pyrite-type IrO2(111) surface | r2SCAN | work function φ: 6.0 eV
Cu6Si (space group R-3m), (21-37) surface | r2SCAN | work function φ: 4.7 eV
CaScHf2ON3(001) surface (space group P4/nmm, No. 129) | PBEsol | work function φ: 2.8 eV
ThZrBi(112) surface (space group I4/mmm, No. 139) | PBEsol | work function φ: 3.6 eV
NaLa3Te4(0001) surface (space group P63/mmc, No. 194) | r2SCAN+rVV10 | work function φ: 2.2 eV
BaNiP (space group Cmce), (100) surface, no spin | r2SCAN | work function φ: 1.8 eV
Mg2RhCuSb2(110) surface (space group I-42d, No. 122) | r2SCAN+rVV10 | work function φ: 4.3 eV
TiNiRh2(10-12) surface (space group P63/mmc, No. 194) | r2SCAN | work function φ: 4.6 eV
LaRuInH2(10-12) surface (space group P63/mmc, No. 194) | r2SCAN | work function φ: 3.6 eV
AcRh2Si2(011) surface (space group P21/c, No. 14) | r2SCAN | work function φ: 2.8 eV
La2PtSb2(001) surface (space group I-42d, No. 122) | r2SCAN+rVV10 | work function φ: 3.8 eV
HfPd5Sb2(001) surface (space group I4/mmm, No. 139) | r2SCAN | work function φ: 4.6 eV
Zr2GaN(10-10) surface (space group P63/mmc, No. 194) | r2SCAN | work function φ: 3.6 eV
MoB2(10-11) surface (space group P63/mmc, No. 194) | r2SCAN | work function φ: 4.5 eV
MnIrBi4(001) surface (space group P21212, No. 18) | r2SCAN+rVV10 | work function φ: 4.4 eV
Zr3Sb (space group P42/n), (110) surface | r2SCAN | work function φ: 3.4 eV